- regular Ge-Ge bond with added H and F near the interface of GeO2 on Ge(001), 1.1 Å into the Ge from interface 1: r2SCAN meta-GGA (remark: one site in one model; shallow levels aren't counted) charge state of lowest formation energy over the whole Ge band gap 0.00 e